First-principles data

PBEsol run on Be-doped polar orthorhombic ZrO2 (Pca2₁) with Be on 3.12% of cation sites and charge-compensating vacancies on 1.56% of O sites, single-domain (111) epitaxial film at +2% in-plane biaxial strain, single Zr31BeO63 SQS, 1 ∥ long axis, 3 ∥ polarization defined relative to the fluorite phase (remark: not checked against measurements) finished: effective thin-film piezoelectric coefficient d33,f (substrate-clamped, along the surface normal) = 1.70 pm/V
r2SCAN run on amorphous phase of In-Ga-Zn-O with 5:1:6 cation stoichiometry, O atom (bonded to 2 In and 2 Zn; 3.32 Å from the defect) at interstitial H (charge -1; as a hydroxyl; nearest metals In at 2.5 Å, In at 2.6 Å, Zn at 2.6 Å, Zn at 2.7 Å and In at 2.9 Å) (remark: not checked against measurements; a learned potential made the glass; it may ionize in a larger cell; metals trap two of the electrons, and in HSE06 such forms are almost never as stable as charge +1; includes a lasting rearrangement of the glass; without the cell's charged background, about 0.2 eV higher per unit of positive charge; with the core hole its sign may differ) finished: ΔEB(O 1s, initial state) with respect to the pristine-film O average = 0.15 eV, defect-induced initial-state shift in the O 1s binding energy of the same atom = 0.00 eV
RPBE run on W, Sn on a lattice site next to a W vacancy, in the lowest-energy configuration along its migration path (remark: the same calculation in PBEsol missed its lab check) finished: P_min, lowest principal value of the elastic dipole tensor Pij (P > 0 for expansion) = -8.2 eV, middle principal value of the elastic dipole tensor Pij (positive = expands the crystal) = -0.7 eV, largest principal value of the elastic dipole tensor (positive for lattice expansion) = -0.7 eV
r²SCAN+rVV10 on rescaled PBEsol geometries run on hexagonal Ru (space group P63/mmc, no. 194), (1 1 -2 14) surface plane, unreconstructed (0001) vicinal (remark: not checked against measurements) finished: vacuum work function = 4.8 eV
transition-state theory on rev-vdW-DF2 on r²SCAN+rVV10 geometries run on PSG with a 1:8 P:Si atomic ratio (modeled as Si32P4O74), one NH3 molecule (remark: not checked against measurements; the glass is a bond-switching model; uncertain by an order of magnitude or more; a real film may be far more permeable; in some cells a lower path may be missing) finished: log10 permeability in mol/(m s Pa) at 200 °C (dilute-gas limit, median of 5 cells) = -19.6, log10 permeability in mol/(m s Pa) at 400 °C (dilute-gas limit, median of 5 cells) = -18.3, log10 permeability in mol/(m s Pa) at 900 °C (dilute-gas limit, median of 5 cells) = -17.0
ωB97M-V/SMD//B3LYP-D4 run on aqueous cleavage of the Si-N bond of SiF3-N(SiH3)2 (a cluster model of silicon nitride) by NH2OH (by its O), 3 additional explicit H₂O, etchant at 1 mol L⁻¹, associative reaction path (remark: this method missed its lab check) finished: Gibbs free energy of the reactant complex relative to the separated reactants at 25 °C = 26.7 kJ mol⁻¹, Gibbs free energy of the first transition state (Si-O bond formation and H transfer) relative to the separated reactants at 25 °C = 37.8 kJ mol⁻¹, relative Gibbs energy of intermediate 1 (adduct, 25 °C, separated reactants = 0) = -25.2 kJ mol⁻¹, Gibbs free energy of TS2 (2 H transfers) relative to the separated reactants at 25 °C = 31.7 kJ mol⁻¹, ΔG(IM2) relative to isolated reactants (adduct, T = 25 °C) = 10.6 kJ mol⁻¹, G(TS3, Si-O forming) − G(separated reactants) at 25 °C = 28.3 kJ mol⁻¹
rev-vdW-DF2 on r²SCAN+rVV10 geometries run on single Ni atom on free-standing graphene with an N-doped divacancy (4 rim C atoms replaced by N) (remark: the same calculation in r2SCAN+rVV10 missed its lab check) finished: depth of the deepest binding site below the free-atom energy (positive if bound) = 7.80 eV, energy of the most strongly bound site measured from the adatom state on the pristine sheet = -6.29 eV
a collision-limit estimate on PBE0-D3(BJ) run on gas-phase reaction MnCl3 → MnCl2 + Cl (remark: not checked against measurements) finished: log10 k∞ (s⁻¹), upper bound, 200 °C = -3.6, log10 k∞ (s⁻¹), upper bound, 300 °C = -0.3, log10 k∞ (s⁻¹), upper bound, 400 °C = 2.1
r2SCAN run on interstitial B at the Σ3 (111)[1-10] symmetric tilt grain boundary in bcc Mo, one B atom per 0.17 nm² of boundary, pulled along its normal at 0 K with the lateral lattice held, 30-site bicrystal 4.5 Å across at its narrowest with boundaries 14 Å apart (remark: not checked against measurements; too small to tell from the scatter between runs) finished: relative change in ideal tensile strength, (σ_max − σ_max(clean GB))/σ_max(clean GB) = -8.4 %
r2SCAN run on interstitial oxygen in amorphous InGaZnO4 quenched at 270 K/ps, charge 0, as a peroxide ion, with O bonded to Zn at 2.00 Å, In at 2.07 Å, Ga at 2.30 Å, and O bonded to Ga at 1.95 Å, In at 2.31 Å, In at 2.56 Å (remark: a learned potential made the glass) finished: O–O bond length = 1.518 Å, highest harmonic wavenumber of the defect with the host atoms frozen = 828 1/cm, Bader charge averaged over those O atoms = -0.72 e
r²SCAN+rVV10 run on a (110) superlattice of perovskite SrTiO3 and BaTiO3, 2 and 2 cation planes in turn, stress-free, space group Pc (remark: not checked against measurements) finished: Δr_max(O) from the ideal site = 0.07 Å
r2SCAN run on an O vacancy with added 2 H near the interface of amorphous Al2O3 on amorphous InGa3Zn2O8, 0.4 Å into the amorphous Al2O3 from interface 2 (remark: one site in one model; includes a wider rearrangement of the stack; a lower structure may be missing; the passivant doesn't stay bonded at the defect; an unsure charge correction; not checked against measurements) finished: binding energy relative to 2 separated H interstitials 4.1 Å deep in amorphous Al2O3 (positive for binding), with the Fermi level at the a-InGa3Zn2O8 VBM = 0.03 eV, H binding energy, positive when bound, referenced to 2 separate H_i 4.1 Å into a-Al2O3, EF at mid-gap of a-InGa3Zn2O8 = 0.03 eV, binding energy relative to 2 separated H interstitials 4.1 Å deep in amorphous Al2O3 (positive for binding), with the Fermi level at the a-InGa3Zn2O8 CBM = 0.03 eV